Relaxed structures from a DFT study of these cases:
- (cyclopentadienyl)trimethoxohafnium adsorbed on a full inhibitor layer of butanethiol (bound by BuSH → C4H9S* + ½ H2; 6.1 per nm²) on bare Cu(111)
- the reaction [C4H9S]* + HfCp(OMe)3 → OMe* + [C4H9S]Hf(C5H5)(OMe)2 (HfCp(OMe)3 = (cyclopentadienyl)trimethoxohafnium) at a full inhibitor layer of butanethiol (bound by BuSH → C4H9S* + ½ H2; 6.1 per nm²) on bare Cu(111)
- the reaction HfCp(OMe)3 → Hf(C5H5)(OMe)2* + OMe* (HfCp(OMe)3 = (cyclopentadienyl)trimethoxohafnium) at a full inhibitor layer of butanethiol (bound by BuSH → C4H9S* + ½ H2; 6.1 per nm²) on bare Cu(111)
- the reaction HfCp(OMe)3 → Hf(OMe)3* + C5H5* (HfCp(OMe)3 = (cyclopentadienyl)trimethoxohafnium) at a full inhibitor layer of butanethiol (bound by BuSH → C4H9S* + ½ H2; 6.1 per nm²) on bare Cu(111)
- (cyclopentadienyl)trimethoxohafnium adsorbed on a full inhibitor layer of butanethiol (bound by BuSH → C4H9S* + ½ H2; 6.1 per nm²), less one molecule per cell, on bare Cu(111)
- the reaction HfCp(OMe)3 → Hf(C5H5)(OMe)2* + OMe* (HfCp(OMe)3 = (cyclopentadienyl)trimethoxohafnium) at a full inhibitor layer of butanethiol (bound by BuSH → C4H9S* + ½ H2; 6.1 per nm²), less one molecule per cell, on bare Cu(111)
- the reaction [C4H9S]* + HfCp(OMe)3 → OMe* + [C4H9S]Hf(C5H5)(OMe)2 (HfCp(OMe)3 = (cyclopentadienyl)trimethoxohafnium) at a full inhibitor layer of butanethiol (bound by BuSH → C4H9S* + ½ H2; 6.1 per nm²), less one molecule per cell, on bare Cu(111)

They can include metastable forms and reference structures, such as a clean host or a free molecule. Learned potentials proposed many of the starting structures, and made any amorphous part.

A slab (C40Cu108H86HfO3S8), relaxed in r2SCAN+rVV10 with the first 54 atoms held:
246
Lattice="13.0813 0 0 -6.5407 11.3288 0 0 0 32.5" pbc="T T F"
Cu 2.907 0 6
Cu 7.267 0 6
Cu 11.628 0 6
Cu 0.727 1.259 6
Cu 5.087 1.259 6
Cu 9.448 1.259 6
Cu -1.454 2.518 6
Cu 2.907 2.518 6
Cu 7.267 2.518 6
Cu 0.727 3.776 6
Cu 5.087 3.776 6
Cu 9.448 3.776 6
Cu -1.454 5.035 6
Cu 2.907 5.035 6
Cu 7.267 5.035 6
Cu -3.634 6.294 6
Cu 0.727 6.294 6
Cu 5.087 6.294 6
Cu -1.454 7.553 6
Cu 2.907 7.553 6
Cu 7.267 7.553 6
Cu -3.634 8.811 6
Cu 0.727 8.811 6
Cu 5.087 8.811 6
Cu -5.814 10.07 6
Cu -1.453 10.07 6
Cu 2.907 10.07 6
Cu 1.454 0 8.056
Cu 5.814 0 8.056
Cu 10.174 0 8.056
Cu -0.727 1.259 8.056
Cu 3.634 1.259 8.056
Cu 7.994 1.259 8.056
Cu 1.454 2.518 8.056
Cu 5.814 2.518 8.056
Cu 10.174 2.518 8.056
Cu -0.727 3.776 8.056
Cu 3.634 3.776 8.056
Cu 7.994 3.776 8.056
Cu -2.907 5.035 8.056
Cu 1.454 5.035 8.056
Cu 5.814 5.035 8.056
Cu -0.727 6.294 8.056
Cu 3.634 6.294 8.056
Cu 7.994 6.294 8.056
Cu -2.907 7.553 8.056
Cu 1.454 7.553 8.056
Cu 5.814 7.553 8.056
Cu -5.087 8.811 8.056
Cu -0.727 8.811 8.056
Cu 3.634 8.811 8.056
Cu -2.907 10.07 8.056
Cu 1.454 10.07 8.056
Cu 5.814 10.07 8.056
Cu 2.17 1.248 10.141
Cu 6.529 1.243 10.132
Cu 10.885 1.245 10.143
Cu -0.011 2.503 10.076
Cu 4.357 2.525 10.116
Cu 8.716 2.519 10.103
Cu 2.184 3.748 10.092
Cu 6.52 3.744 10.108
Cu 10.894 3.746 10.096
Cu -0.034 5.023 10.082
Cu 4.356 5.024 10.105
Cu 8.723 5.024 10.102
Cu -2.189 6.302 10.095
Cu 2.184 6.299 10.09
Cu 6.519 6.302 10.109
Cu -0.01 7.543 10.077
Cu 4.359 7.521 10.116
Cu 8.718 7.527 10.105
Cu -2.194 8.802 10.139
Cu 2.172 8.801 10.136
Cu 6.531 8.804 10.13
Cu -4.359 10.064 10.092
Cu 0.002 10.062 10.098
Cu 4.365 10.066 10.093
Cu -2.178 11.315 10.093
Cu 2.182 11.314 10.094
Cu 6.542 11.314 10.101
Cu 5.09 1.281 12.144
Cu 0.725 3.799 12.087
Cu -1.443 5.026 12.113
Cu 2.86 5.024 12.099
Cu 7.287 5.024 12.059
Cu 0.725 6.249 12.086
Cu 0.731 8.765 12.15
Cu 5.09 8.77 12.139
Cu -5.809 10.117 12.133
Cu -1.447 10.117 12.141
Cu 2.913 10.116 12.13
Cu -3.63 11.265 12.136
Cu 0.733 11.259 12.136
Cu 0.726 1.286 12.158
Cu 9.449 1.265 12.155
Cu -1.433 2.563 12.154
Cu 2.875 2.597 12.187
Cu 7.267 2.579 12.159
Cu 9.469 3.746 12.171
Cu 5.084 3.784 12.217
Cu -3.613 6.301 12.177
Cu 5.086 6.264 12.221
Cu 2.875 7.448 12.181
Cu -1.435 7.487 12.155
Cu 7.264 7.468 12.159
Cu -3.631 8.789 12.151
Cu 5.096 11.263 12.154
S 3.567 1.227 13.885
S 7.907 1.246 13.902
S 12.281 1.24 13.926
S -0.792 8.799 13.911
S 3.554 8.805 13.872
S 7.912 8.781 13.896
S 10.111 5.017 14
S 4.977 5.022 14.145
H 7.171 4.12 14.608
H 7.18 5.889 14.644
H -0.811 4.172 14.723
H -0.885 5.945 14.822
C -1.425 5.019 15.042
C 6.627 5.001 14.966
H 1.044 0.415 15.24
H 5.404 0.443 15.226
H 9.766 0.51 15.245
H 5.431 9.481 15.214
H 0.915 2.176 15.338
H 5.208 2.206 15.321
H 9.547 2.266 15.326
H -3.55 7.642 15.258
H 5.153 7.727 15.28
H 0.915 7.757 15.261
C 4.669 8.707 15.338
H -3.299 9.398 15.281
H 1.047 9.52 15.289
C 0.346 1.243 15.384
C 4.679 1.249 15.361
C 9.028 1.305 15.375
C -4.051 8.609 15.362
C 0.346 8.685 15.369
C -1.797 4.911 16.506
C 6.542 4.966 16.482
H 3.328 0.142 16.609
H 7.72 0.168 16.641
H 12.067 0.174 16.648
C 3.874 1.094 16.636
H 8.445 4.011 16.632
H -1.194 7.908 16.646
H 7.444 7.942 16.649
C -4.857 8.712 16.643
C 3.878 8.878 16.619
H 3.38 9.855 16.616
C -0.443 1.11 16.673
C 8.225 1.141 16.653
H 3.115 1.882 16.684
H 7.431 1.896 16.687
H 11.899 1.916 16.74
H 10.666 4.018 16.653
H 8.518 5.746 16.674
H 3.083 8.127 16.665
C -0.462 8.725 16.651
H -5.38 9.676 16.663
H -1.046 9.654 16.676
H 5.944 4.105 16.808
H -2.421 5.764 16.791
H 2.277 5.866 16.751
H 6.028 5.862 16.85
H 0.06 4.013 17.116
C 7.951 4.891 17.055
H 2.734 4.226 17.228
H 0.01 5.748 17.333
C -0.59 4.839 17.429
H 3.895 5.558 17.401
C 2.837 5.286 17.493
H 1.239 0.373 17.794
H 5.513 0.364 17.829
H 9.925 0.549 17.835
H -3.173 9.304 17.848
H 5.589 9.473 17.783
C 0.455 1.13 17.907
C 4.749 1.147 17.883
C 9.089 1.253 17.907
H 5.301 2.095 17.891
H 9.54 2.252 17.948
H -3.513 7.589 17.898
H 0.966 7.691 17.9
H 5.233 7.766 17.853
C -3.991 8.576 17.892
C 0.4 8.629 17.905
C 4.764 8.757 17.853
H 1.148 9.431 17.895
H 0.974 2.094 17.965
C 8.027 4.851 18.571
O 2.356 5.533 18.784
C -1.015 4.652 18.879
H 9.062 4.752 18.909
H -1.671 3.782 18.977
H 7.462 4.009 18.979
H 7.621 5.76 19.017
C 3.993 8.97 19.147
H 3.419 0.046 19.197
C -0.31 0.884 19.2
C 3.954 0.999 19.174
C 8.303 0.99 19.185
H -1.576 5.521 19.235
H -1.196 7.927 19.189
H 7.478 8.054 19.25
H 3.178 8.248 19.241
C -0.432 8.709 19.178
C -4.782 8.772 19.179
H -5.221 9.773 19.222
H 3.551 9.97 19.176
H 5.729 11.242 19.184
H 1.332 11.313 19.182
H 7.477 1.697 19.293
H 3.208 1.795 19.273
H 4.889 3.768 19.346
H -0.946 9.672 19.255
H 12.005 1.647 19.356
H -0.161 4.509 19.54
H 5.409 6.39 19.534
H 4.608 1.035 20.048
H 4.638 8.87 20.024
H 0.358 0.901 20.064
H 8.936 1.079 20.071
H -4.15 8.644 20.06
H 0.186 8.575 20.066
C 4.82 4.362 20.245
C 5.096 5.749 20.344
Hf 2.635 5.498 20.7
H 2.139 9.251 21.35
O 1.366 4.212 21.369
O 2.001 7.201 21.353
C 4.401 3.911 21.515
H -0.126 2.852 21.695
C 4.853 6.15 21.676
H 4.088 2.907 21.76
C 2.061 8.406 22.044
H 1.511 2.277 22.06
C 0.847 3.15 22.1
H 4.954 7.152 22.064
C 4.411 5.017 22.401
H 2.929 8.441 22.716
H 1.159 8.545 22.65
H 0.709 3.429 23.151
H 4.126 4.999 23.442

A slab (C40Cu108H86HfO3S8), relaxed in r2SCAN+rVV10 with the first 54 atoms held:
246
Lattice="13.0813 0 0 -6.5407 11.3288 0 0 0 32.5" pbc="T T F"
Cu 2.907 0 6
Cu 7.267 0 6
Cu 11.628 0 6
Cu 0.727 1.259 6
Cu 5.087 1.259 6
Cu 9.448 1.259 6
Cu -1.454 2.518 6
Cu 2.907 2.518 6
Cu 7.267 2.518 6
Cu 0.727 3.776 6
Cu 5.087 3.776 6
Cu 9.448 3.776 6
Cu -1.454 5.035 6
Cu 2.907 5.035 6
Cu 7.267 5.035 6
Cu -3.634 6.294 6
Cu 0.727 6.294 6
Cu 5.087 6.294 6
Cu -1.454 7.553 6
Cu 2.907 7.553 6
Cu 7.267 7.553 6
Cu -3.634 8.811 6
Cu 0.727 8.811 6
Cu 5.087 8.811 6
Cu -5.814 10.07 6
Cu -1.453 10.07 6
Cu 2.907 10.07 6
Cu 1.454 0 8.056
Cu 5.814 0 8.056
Cu 10.174 0 8.056
Cu -0.727 1.259 8.056
Cu 3.634 1.259 8.056
Cu 7.994 1.259 8.056
Cu 1.454 2.518 8.056
Cu 5.814 2.518 8.056
Cu 10.174 2.518 8.056
Cu -0.727 3.776 8.056
Cu 3.634 3.776 8.056
Cu 7.994 3.776 8.056
Cu -2.907 5.035 8.056
Cu 1.454 5.035 8.056
Cu 5.814 5.035 8.056
Cu -0.727 6.294 8.056
Cu 3.634 6.294 8.056
Cu 7.994 6.294 8.056
Cu -2.907 7.553 8.056
Cu 1.454 7.553 8.056
Cu 5.814 7.553 8.056
Cu -5.087 8.811 8.056
Cu -0.727 8.811 8.056
Cu 3.634 8.811 8.056
Cu -2.907 10.07 8.056
Cu 1.454 10.07 8.056
Cu 5.814 10.07 8.056
Cu 2.174 1.246 10.132
Cu 6.529 1.24 10.124
Cu 10.901 1.257 10.125
Cu -0.004 2.51 10.078
Cu 4.356 2.502 10.1
Cu 8.712 2.517 10.077
Cu 2.192 3.743 10.106
Cu 6.533 3.753 10.098
Cu 10.891 3.774 10.123
Cu -0.021 5.028 10.103
Cu 4.364 5.024 10.105
Cu 8.684 5.03 10.107
Cu -2.191 6.281 10.091
Cu 2.19 6.3 10.095
Cu 6.529 6.296 10.086
Cu -0.002 7.546 10.088
Cu 4.356 7.544 10.1
Cu 8.724 7.527 10.106
Cu -2.197 8.802 10.127
Cu 2.169 8.807 10.147
Cu 6.524 8.811 10.137
Cu -4.367 10.055 10.099
Cu -0.001 10.056 10.116
Cu 4.361 10.078 10.096
Cu -6.531 11.31 10.108
Cu -2.174 11.293 10.104
Cu 2.184 11.313 10.095
Cu 5.101 1.223 12.137
Cu 0.739 1.291 12.144
Cu 9.475 1.286 12.115
Cu -1.438 2.613 12.144
Cu 7.25 2.557 12.137
Cu 5.065 3.709 12.134
Cu 0.762 3.808 12.107
Cu 9.384 3.766 12.114
Cu 2.901 5.028 12.111
Cu 0.768 6.279 12.111
Cu 5.078 6.352 12.137
Cu -1.448 7.503 12.096
Cu 7.267 7.503 12.116
Cu -3.637 11.276 12.114
Cu 0.735 11.27 12.138
Cu 5.098 11.289 12.14
Cu 2.885 2.565 12.213
Cu 7.219 5.038 12.15
Cu -1.353 5.074 12.193
Cu 9.448 6.264 12.161
Cu 2.9 7.48 12.183
Cu -3.619 8.774 12.167
Cu 0.753 8.771 12.193
Cu 5.083 8.814 12.157
Cu -5.807 10.102 12.186
Cu -1.452 10.062 12.196
Cu 2.916 10.129 12.152
S 12.312 1.238 13.88
S 3.71 1.302 13.934
S 8.019 1.337 13.88
S -2.811 4.978 13.91
S 5.622 5.054 13.9
S -5.06 8.845 13.949
S 3.573 8.879 13.931
S -0.666 8.895 13.986
H 9.718 2.53 15.103
H 5.394 9.885 15.144
H 5.764 1.628 15.167
H 7.376 6.056 15.18
H 0.782 0.068 15.286
H 9.869 0.777 15.29
C 9.164 1.61 15.307
H 1.119 1.799 15.258
H 7.38 4.287 15.337
H 9.206 6.633 15.305
H -2.127 6.816 15.284
H 1.166 9.768 15.284
H -3.848 10.415 15.314
H -0.223 10.856 15.308
C 0.327 1.056 15.357
C 4.72 1.858 15.389
H 4.627 2.945 15.422
C 6.75 5.181 15.353
H 3.665 5.889 15.41
C -2.935 6.087 15.38
H 5.294 8.145 15.443
H -3.134 8.807 15.398
C 4.711 9.068 15.387
C -4.077 9.354 15.438
C 0.08 9.814 15.411
C 2.643 5.623 15.621
H 2.686 3.395 15.653
C 2.127 4.313 15.737
H 1.65 7.601 15.688
C 1.574 6.53 15.772
C 0.732 4.413 15.957
C 0.395 5.785 15.983
H 0.038 3.597 16.06
H -0.589 6.19 16.126
H 3.376 10.284 16.537
H 4.408 0.104 16.571
C -0.485 1.229 16.626
C 8.384 1.672 16.604
H -1.086 2.143 16.558
H 7.663 2.495 16.557
H -2.01 4.579 16.608
C -2.874 5.252 16.645
C 5.963 5.309 16.647
H 11.866 0.418 16.696
H 7.797 0.756 16.711
C 4.235 1.183 16.656
H 5.178 4.546 16.691
H 9.325 4.606 16.667
H 5.448 6.276 16.678
H 7.938 8.007 16.733
H -0.179 8.143 16.738
C -4.862 9.068 16.704
C -0.366 9.218 16.732
C 3.913 9.334 16.651
H 7.275 9.619 16.675
H 3.151 1.311 16.757
H 3.154 8.559 16.782
H -1.448 9.337 16.841
H 9.85 2.773 17.733
H 1.423 9.837 17.748
H 10.049 1.047 17.784
H 6 1.68 17.787
C 9.295 1.836 17.815
H 1.181 2.005 17.754
H 7.337 4.188 17.842
H 7.665 5.907 17.804
H 5.612 10.039 17.79
C 0.377 1.274 17.884
C 4.916 1.713 17.914
C 6.858 5.172 17.867
C -2.823 6.083 17.923
H -3.603 6.846 17.884
C 4.759 9.369 17.921
C 0.344 9.845 17.927
H -3.855 10.502 17.946
H 0.866 0.304 18.02
Hf 1.765 5.348 18.041
H -1.87 6.621 17.982
H -3.129 8.916 17.97
C -4.092 9.435 17.969
H 0.055 10.894 18.011
H 4.642 2.762 18.051
H 5.174 8.371 18.097
O 2.976 6.755 18.69
O 2.552 3.752 18.849
H -0.849 2.637 19.036
H 3.607 10.849 19.01
C 4.517 0.918 19.149
C -0.429 1.63 19.127
C 8.562 1.784 19.149
H 9.134 4.673 19.126
C 3.949 9.821 19.129
H -1.745 11.197 19.053
H 7.803 2.567 19.225
H 5.26 4.67 19.244
C -3.01 5.227 19.168
C 6.11 5.354 19.177
H 5.715 6.367 19.248
H 0.423 8.087 19.176
C -4.846 9.099 19.249
C 0.045 9.111 19.225
H 8.056 0.825 19.286
H 11.824 0.937 19.279
H 3.436 0.953 19.295
H -2.2 4.501 19.26
O 0.336 5.588 19.308
H 7.986 8.034 19.293
H 3.065 9.198 19.251
H 7.297 9.655 19.319
H -1.032 9.055 19.412
H 0.188 1.609 20.027
H 9.257 1.917 19.983
H 6.76 5.181 20.038
H 4.991 1.309 20.053
H -3.022 5.833 20.075
C 3.192 6.866 20.083
H -4.249 9.34 20.133
H 0.507 9.604 20.084
H 4.535 9.771 20.051
C 2.587 3.356 20.196
H 2.236 2.326 20.299
H 4.158 7.338 20.277
H 2.418 7.487 20.549
H 3.612 3.399 20.583
C -0.172 5.819 20.59
H 3.197 5.891 20.587
H -0.887 6.646 20.576
H 1.953 3.989 20.831
H -0.687 4.928 20.964
H 0.63 6.073 21.292

A slab (C29Cu108H66OS7), relaxed in r2SCAN+rVV10 with the first 54 atoms held:
211
Lattice="13.0813 0 0 -6.5407 11.3288 0 0 0 32.5" pbc="T T F"
Cu 2.907 0 6
Cu 7.267 0 6
Cu 11.628 0 6
Cu 0.727 1.259 6
Cu 5.087 1.259 6
Cu 9.448 1.259 6
Cu -1.454 2.518 6
Cu 2.907 2.518 6
Cu 7.267 2.518 6
Cu 0.727 3.776 6
Cu 5.087 3.776 6
Cu 9.448 3.776 6
Cu -1.454 5.035 6
Cu 2.907 5.035 6
Cu 7.267 5.035 6
Cu -3.634 6.294 6
Cu 0.727 6.294 6
Cu 5.087 6.294 6
Cu -1.454 7.553 6
Cu 2.907 7.553 6
Cu 7.267 7.553 6
Cu -3.634 8.811 6
Cu 0.727 8.811 6
Cu 5.087 8.811 6
Cu -5.814 10.07 6
Cu -1.453 10.07 6
Cu 2.907 10.07 6
Cu 1.454 0 8.056
Cu 5.814 0 8.056
Cu 10.174 0 8.056
Cu -0.727 1.259 8.056
Cu 3.634 1.259 8.056
Cu 7.994 1.259 8.056
Cu 1.454 2.518 8.056
Cu 5.814 2.518 8.056
Cu 10.174 2.518 8.056
Cu -0.727 3.776 8.056
Cu 3.634 3.776 8.056
Cu 7.994 3.776 8.056
Cu -2.907 5.035 8.056
Cu 1.454 5.035 8.056
Cu 5.814 5.035 8.056
Cu -0.727 6.294 8.056
Cu 3.634 6.294 8.056
Cu 7.994 6.294 8.056
Cu -2.907 7.553 8.056
Cu 1.454 7.553 8.056
Cu 5.814 7.553 8.056
Cu -5.087 8.811 8.056
Cu -0.727 8.811 8.056
Cu 3.634 8.811 8.056
Cu -2.907 10.07 8.056
Cu 1.454 10.07 8.056
Cu 5.814 10.07 8.056
Cu 10.888 1.242 10.134
Cu 2.162 1.264 10.118
Cu 6.542 1.254 10.106
Cu -0.004 2.511 10.087
Cu 4.344 2.519 10.115
Cu 8.72 2.521 10.123
Cu 6.539 3.747 10.098
Cu 10.884 3.749 10.1
Cu 2.176 3.757 10.097
Cu -0.029 5.007 10.1
Cu 4.352 5.022 10.111
Cu 8.712 5.023 10.122
Cu -2.192 6.288 10.068
Cu 2.199 6.286 10.111
Cu 6.536 6.307 10.102
Cu 4.365 7.534 10.122
Cu 8.712 7.53 10.101
Cu -0.002 7.551 10.076
Cu -2.187 8.807 10.101
Cu 2.169 8.801 10.116
Cu 6.513 8.805 10.147
Cu -4.384 10.068 10.077
Cu -0.004 10.055 10.114
Cu 4.364 10.067 10.111
Cu -2.167 11.294 10.097
Cu 2.172 11.322 10.091
Cu 6.54 11.3 10.114
Cu 2.918 0.004 12.089
Cu 0.734 1.235 12.134
Cu 5.076 1.228 12.1
Cu -1.44 2.546 12.132
Cu 0.674 3.797 12.138
Cu -1.473 5.045 12.121
Cu 2.897 5.028 12.137
Cu 7.267 5.026 12.098
Cu 0.695 6.288 12.058
Cu -1.475 7.518 12.085
Cu -3.627 8.836 12.075
Cu 2.889 10.12 12.103
Cu 0.703 11.293 12.121
Cu 9.467 1.252 12.167
Cu 2.921 2.451 12.202
Cu 7.276 2.536 12.187
Cu 5.115 3.678 12.15
Cu 9.462 3.752 12.201
Cu -3.628 6.34 12.151
Cu 5.107 6.285 12.166
Cu 2.871 7.478 12.18
Cu 7.29 7.512 12.183
Cu 0.756 8.789 12.175
Cu 5.062 8.792 12.192
Cu -5.776 10.061 12.201
Cu -1.489 10.107 12.229
Cu 5.1 11.274 12.182
O 2.106 3.791 13.539
S 3.525 8.718 13.926
S -0.665 8.855 13.927
S 12.366 1.202 13.951
S 8.076 1.395 13.976
S 5.183 4.949 13.976
S 10.051 5.119 13.989
S 7.413 8.743 14.065
H 7.451 4.485 14.709
H -3.404 8.077 14.678
H -0.87 5.898 14.79
H 1.49 1.396 14.95
H -1.009 4.124 14.856
C 2.009 4.088 14.917
H -3.671 9.812 14.912
H 10.102 2.178 15.05
C 6.602 5.013 15.147
C -1.521 5.065 15.073
H 1.802 5.157 15.064
H 5.145 7.39 15.074
C -4.109 8.819 15.058
H -5.719 11.084 15.083
C 0.6 0.818 15.207
H 0.751 10.365 15.159
H 6.884 6.065 15.251
C 9.07 2.07 15.389
H 1.192 3.517 15.373
H 2.95 3.844 15.422
C 4.215 7.849 15.403
C -0.044 9.68 15.458
H 8.667 3.061 15.599
H 3.507 7.054 15.649
H -0.883 10.263 15.849
H 1.304 8.124 16.043
H 9.423 0.188 16.342
H 6.056 3.318 16.342
H 5.119 9.594 16.251
C 6.186 4.4 16.474
C -1.936 5.148 16.531
C -4.431 8.563 16.519
C 0.433 8.645 16.457
C 0.088 1.131 16.598
C 8.977 1.158 16.594
H -0.286 2.161 16.621
H 8.352 7.515 16.643
H -0.346 7.887 16.596
C 4.466 8.774 16.574
H -2.474 6.088 16.704
H 12.307 0.491 16.819
H 7.924 0.968 16.836
H 10.438 4.343 16.75
H 5.206 4.796 16.766
H 7.784 9.168 16.815
H 3.529 9.224 16.92
H -2.382 8.301 17.122
H 8.198 4.413 17.246
H -0.223 4.104 17.309
H -0.027 5.839 17.264
H 6.061 7.561 17.319
H -2.985 9.93 17.34
H 2.023 1.577 17.428
C -3.259 8.874 17.444
C -0.75 5.047 17.486
H 10.717 1.989 17.553
C 7.191 4.675 17.588
C 1.152 0.96 17.677
C 5.135 7.997 17.706
H 1.541 10.044 17.653
H -5.037 11.251 17.679
C 9.681 1.751 17.813
H 7.217 5.75 17.792
C 0.783 9.271 17.804
H 4.498 7.151 17.994
H 9.206 2.7 18.079
H -0.1 9.786 18.202
H 2.163 7.72 18.428
H 6.852 2.84 18.694
H 6.046 9.721 18.652
C 1.286 8.249 18.813
H 3.615 11.202 18.78
C 6.859 3.919 18.867
C -1.186 5.127 18.943
C -3.581 8.561 18.899
C 5.442 8.851 18.926
C 9.656 0.816 19.014
H -3.853 7.509 19.019
H 0.521 7.501 19.033
C 0.625 1.334 19.057
H 0.32 2.384 19.086
H -1.691 6.074 19.148
H 5.869 4.199 19.237
H -1.887 4.322 19.183
H -4.428 9.159 19.249
H 8.63 0.583 19.309
H -0.25 0.733 19.318
H 4.524 9.217 19.392
H -0.338 5.046 19.625
H -2.734 8.766 19.557
H 7.582 4.126 19.659
H 5.996 8.287 19.68
H 1.379 1.182 19.831
H 1.571 8.723 19.755
H 10.161 1.257 19.877

A molecule (C11H20HfO2S), relaxed in r2SCAN+rVV10:
35
C11H20HfO2S
C 1.813 -3.676 0.5
C 1.231 -2.916 -0.682
C 1.855 -1.537 -0.842
C 1.382 -0.768 -2.069
S -0.424 -0.45 -2.146
H 2.886 -3.843 0.376
H 1.675 -3.118 1.43
H 1.338 -4.651 0.625
H 0.151 -2.802 -0.565
H 1.382 -3.487 -1.605
H 1.655 -0.951 0.063
H 2.947 -1.638 -0.91
H 1.613 -1.337 -2.973
H 1.907 0.187 -2.146
Hf -0.984 0.813 -0.111
C 0.57 2.59 -0.987
C -0.614 3.243 -0.582
C -0.727 3.113 0.825
C 0.394 2.386 1.288
C 1.193 2.057 0.168
H 0.924 2.495 -2.001
H -1.323 3.732 -1.233
H -1.534 3.492 1.435
H 0.589 2.106 2.312
H 2.115 1.495 0.191
C -0.349 -0.976 2.535
O -0.795 -0.433 1.334
H -0.969 -0.632 3.371
H -0.404 -2.068 2.498
H 0.691 -0.692 2.738
C -4.08 1.677 -0.572
O -2.855 1.037 -0.387
H -3.96 2.767 -0.557
H -4.782 1.394 0.217
H -4.509 1.391 -1.536
